germanium diselenide (space group I-42d), Sn_Ge defect, 1 in every 10 substituted; PBEsol; substitution energy -0.10 eV
La2C2N4O (space group C2/c), Sr_La defect, 1 in every 8 substituted; PET-OMAD-S (machine-learned potential); substitution energy 0.28 eV
In2Al3PAs4 (space group P1), Si_P defect, 1 in every 4 substituted; r2SCAN; substitution energy 2.39 eV
Ir2Co3 (space group I4/mmm), Pd_Ir defect, 1 in every 10 substituted; r²SCAN-L (remark: doubtful: it includes the strain energy of another functional's geometry); substitution energy 0.29 eV
Y2Pt4NiGa3 (space group C222), Si substituting for Ga (8-fold site), 1 in 9; r2SCAN; substitution energy -0.12 eV
Ca3Cu2Zn2P4 (space group P-3m1), Ge_P defect (3-fold site), 1 in every 12 substituted; PBEsol; substitution energy 1.33 eV
Ag2HgSnS3Se (space group Cm), Cl_S defect (site 1 of 2), 1 in every 12 substituted; SevenNet-0 (machine-learned potential); substitution energy -0.86 eV
marcasite-type ruthenium dinitride, In_Ru defect, 1 in every 8 substituted; PBEsol; substitution energy 1.10 eV
Zr5MnSb3 (space group P63/mcm), W_Zr defect (8-fold site), 1 in every 20 substituted; mBEEF (remark: doubtful: it includes the strain energy of another functional's geometry); substitution energy 2.62 eV
monoclinic lanthanum tantalate, Ba_La defect, 1 in every 4 substituted; r²SCAN+rVV10; substitution energy 4.41 eV
D019 MoCo3 (space group P63/mmc), Zn substituting for Co, 1 in 18; PBEsol; substitution energy 0.62 eV
YCu3Ga2 (space group P6/mmm), Sn_Ga defect, 1 in every 12 substituted; PET-OMAD-S (machine-learned potential); substitution energy 0.68 eV